compound	space group	functional	nearest-neighbour bond length d(Pt–Sb) [Å]	nearest-neighbour bond length d(Ba–Pt) [Å]	nearest-neighbour bond length d(Ba–Sb) [Å]
monoclinic Ba2PtSb2	C2/m, No. 12	r2SCAN+rVV10	2.62	3.45	3.51